First-principles data

amidinate ligand loss Al(Me-amd)(C₂H₅)* → Al(C₂H₅)* + Me-amd* on mixed Al/Ni-terminated NiAl(110), Me-amd: N,N'-dimethylacetamidinate; harmonic transition-state theory on RPBE//rev-vdW-DF2 (remark: DFT didn't follow the whole path); 200 °C forward rate constant, log10(k/s⁻¹): 4.2; 300 °C forward rate constant, log10(k/s⁻¹): 5.5; 400 °C forward rate constant, log10(k/s⁻¹): 6.4; log10 of the backward rate constant in site⁻¹ s⁻¹ at 300 °C and unit coverages: 7.6
dissociation of adsorbed SiH₂Cl₂ into adsorbed SiHCl₂ and H on Co/Si-terminated CoSi(100) with 20.5 preadsorbed Co atoms per nm², simulation cell of 1.17 nm² in the surface plane; harmonic transition-state theory on r2SCAN+rVV10//rev-vdW-DF2 (remark: the same calculation in rev-vdW-DF2 missed its lab check on clean surfaces' barriers; the energy of spin polarization is rev-vdW-DF2's; it may split as it lands; the saddle is mainly another motion than the bond's breaking; the slab's lower magnetic state isn't used; further bonds break past the saddle); 200 °C forward rate constant, log10(k/s⁻¹): 10.8; 300 °C forward rate constant, log10(k/s⁻¹): 11.1; 400 °C forward rate constant, log10(k/s⁻¹): 11.3
the reaction Mo(N(CH3)2)2(NH3)* → Mo(HN(CH3)2)(N(CH3)2)(NH2)* on Mo/N-terminated β-Mo2N(001); harmonic transition-state theory on RPBE//rev-vdW-DF2 (remark: close to its periodic image, so may depend on the cell's size; further bonds break past the saddle); 200 °C forward rate constant, log10(k/s⁻¹): 0.2; 300 °C forward rate constant, log10(k/s⁻¹): 2.4; 400 °C forward rate constant, log10(k/s⁻¹): 3.9; log10(k_−1/s⁻¹), reverse step, T = 300 °C: 0.0
elementary step SiF₃N(CH₃)₂* + * → N(CH₃)₂* + SiF₃* on Si-terminated TiSi₂(111) in the C54 phase; harmonic transition-state theory on RPBE//rev-vdW-DF2 (remark: the barrier may be too low, as DFT didn't follow the whole path; DFT didn't follow the whole path; the reactant is unbound in this method, so this means little); 200 °C forward rate constant, log10(k/s⁻¹): 2.1; 300 °C forward rate constant, log10(k/s⁻¹): 3.7; 400 °C forward rate constant, log10(k/s⁻¹): 4.9
the reaction SiHF2* → SiF2* + H* on Rh(111); harmonic transition-state theory on optB88-vdW//rev-vdW-DF2 (remark: the same calculation in rev-vdW-DF2 missed its lab check on barriers; the saddle is mainly another motion than the bond's breaking); 200 °C forward rate constant, log10(k/s⁻¹): 12.0; 300 °C forward rate constant, log10(k/s⁻¹): 12.0; 400 °C forward rate constant, log10(k/s⁻¹): 12.1; log10 of the backward rate constant in site⁻¹ s⁻¹ at 300 °C and unit coverages: 4.2
CH₃CCH* → CH₃CC* + H* on the Al-terminated Al₃Ta(110) surface; harmonic transition-state theory on r2SCAN+rVV10//rev-vdW-DF2 (remark: the same calculation in rev-vdW-DF2 missed its lab check on barriers); 200 °C forward rate constant, log10(k/s⁻¹): 0.9; 300 °C forward rate constant, log10(k/s⁻¹): 3.2; 400 °C forward rate constant, log10(k/s⁻¹): 4.8; log10 of the backward rate constant in site⁻¹ s⁻¹ at 300 °C and unit coverages: 7.4; log₁₀ of the surface reaction probability per collision from the gas phase at 300 °C: -0.1
dissociation of Al(CH₃CH(CH₂)CH₃)2(Me-amd)* into Al(CH₃CH(CH₂)CH₃)(Me-amd)* and CH₃CH(CH₂)CH₃* on Al/Ir-terminated IrAl(110), Me-amd: N,N'-dimethylacetamidinate; harmonic transition-state theory on RPBE//rev-vdW-DF2; 200 °C forward rate constant, log10(k/s⁻¹): 10.6; 300 °C forward rate constant, log10(k/s⁻¹): 11.0; 400 °C forward rate constant, log10(k/s⁻¹): 11.3; log10 of the backward rate constant in site⁻¹ s⁻¹ at 300 °C and unit coverages: 2.1; log₁₀ of the surface reaction probability per collision from the gas phase at 300 °C: -11.7
AlHI₂* → AlI₂* + H* on the Al-terminated Al₃Ti(110) surface; harmonic transition-state theory on rev-vdW-DF2 (remark: this method missed its lab check on barriers); 200 °C forward rate constant, log10(k/s⁻¹): 9.6; 300 °C forward rate constant, log10(k/s⁻¹): 10.3; 400 °C forward rate constant, log10(k/s⁻¹): 10.8; log10 of the backward rate constant in site⁻¹ s⁻¹ at 300 °C and unit coverages: 10.1; log₁₀ of the surface reaction probability per collision from the gas phase at 300 °C: 0.0
dissociation of adsorbed N₂H₄ to adsorbed NH₂NH and H on Ru(0001) with 2.5 preadsorbed acetylacetonate ligands per nm², 1.59 nm² cell, acac: acetylacetonate; harmonic transition-state theory on rev-vdW-DF2 (remark: this method missed its lab check on clean surfaces' barriers; the barrier may be too high, as the path starts above the reactants' lowest state); 200 °C forward rate constant, log10(k/s⁻¹): 3.4; 300 °C forward rate constant, log10(k/s⁻¹): 5.3; 400 °C forward rate constant, log10(k/s⁻¹): 6.6; log10 of the backward rate constant in site⁻¹ s⁻¹ at 300 °C and unit coverages: 6.8
splitting of adsorbed SiO into oxygen and silicon adatoms on the NiSi(111) face with a mixed nickel and silicon termination; harmonic transition-state theory on rev-vdW-DF2 (remark: this method missed its lab check on barriers); 200 °C forward rate constant, log10(k/s⁻¹): 2.2; 300 °C forward rate constant, log10(k/s⁻¹): 4.2; 400 °C forward rate constant, log10(k/s⁻¹): 5.6; log10 of the backward rate constant in site⁻¹ s⁻¹ at 300 °C and unit coverages: 2.4; log₁₀ of the surface reaction probability per collision from the gas phase at 300 °C: 0.0
conversion of adsorbed Al(C₂H₅)₃ and adsorbed ScBr₃ into adsorbed Al(C₂H₅)₃Br and adsorbed ScBr₂ on Al/Sc-terminated Al₃Sc(111); harmonic transition-state theory on rev-vdW-DF2 (remark: this method missed its lab check on barriers; the saddle is only one stage's, and another may be higher; DFT didn't follow the whole path); log10(k_f/s⁻¹) at 200 °C, per site at unit coverages: -4.1; log10(k_f/s⁻¹) at 300 °C, per site at unit coverages: -1.4; log10(k_f/s⁻¹) at 400 °C, per site at unit coverages: 0.5; log10 of the backward rate constant in site⁻¹ s⁻¹ at 300 °C and unit coverages: 7.5
surface reaction CHCHCHCHCHO* + O* ⟶ CHCHCHCHCO* + OH* on the Co(0001) slab; harmonic transition-state theory on rev-vdW-DF2 (remark: this method missed its lab check on barriers); log10(k_f/s⁻¹) at 200 °C, per site at unit coverages: 2.3; log10(k_f/s⁻¹) at 300 °C, per site at unit coverages: 4.2; log10(k_f/s⁻¹) at 400 °C, per site at unit coverages: 5.6; log10 of the backward rate constant in site⁻¹ s⁻¹ at 300 °C and unit coverages: 5.1
the reaction Si3H8* → SiH3SiH2* + SiH3* on Si-terminated tetragonal MoSi2(112) precovered with 12.1 O per nm², 1.24 nm² cell; harmonic transition-state theory on r2SCAN+rVV10//rev-vdW-DF2 (remark: the same calculation in rev-vdW-DF2 missed its lab check on clean surfaces' barriers; the surface itself rearranges; the layer has a lower arrangement that the search missed; may include a further rebuilding of the surface; a lower path, on which other bonds change too, may exist; only an estimate, as no saddle converged); 200 °C forward rate constant, log10(k/s⁻¹): -1.8; 300 °C forward rate constant, log10(k/s⁻¹): 0.6; 400 °C forward rate constant, log10(k/s⁻¹): 2.4; log10 of the backward rate constant in site⁻¹ s⁻¹ at 300 °C and unit coverages: 1.7
reaction NbCp2* + H* → Nb(Cp)* + CpH* on Si-terminated NbSi2(10-12); harmonic transition-state theory on RPBE//rev-vdW-DF2 (remark: a lower path, on which other bonds change too, may exist; the barrier may be far too high, as the path may not begin at the reactant's lowest pose; only an estimate, as no saddle converged); log10(k_f/s⁻¹) at 200 °C, per site at unit coverages: 0.2; log10(k_f/s⁻¹) at 300 °C, per site at unit coverages: 2.5; log10(k_f/s⁻¹) at 400 °C, per site at unit coverages: 4.1; log10 of the backward rate constant in site⁻¹ s⁻¹ at 300 °C and unit coverages: -8.8
the reaction cyclo[C(CH2CH3)(O)CHCHCHCH]* → (EtCp)* + O* on Ir(111); harmonic transition-state theory on r2SCAN+rVV10//rev-vdW-DF2 (remark: the same calculation in rev-vdW-DF2 missed its lab check on barriers); 200 °C forward rate constant, log10(k/s⁻¹): 3.8; 300 °C forward rate constant, log10(k/s⁻¹): 5.5; 400 °C forward rate constant, log10(k/s⁻¹): 6.6; log10 of the backward rate constant in site⁻¹ s⁻¹ at 300 °C and unit coverages: 0.3
RuH₂(PF₃)* → RuH(PF₃)* + H* on Ru/Si-terminated RuSi(110) with the CsCl structure; harmonic transition-state theory on rev-vdW-DF2 (remark: this method missed its lab check on barriers); 200 °C forward rate constant, log10(k/s⁻¹): 8.1; 300 °C forward rate constant, log10(k/s⁻¹): 9.0; 400 °C forward rate constant, log10(k/s⁻¹): 9.6; log10 of the backward rate constant in site⁻¹ s⁻¹ at 300 °C and unit coverages: 10.3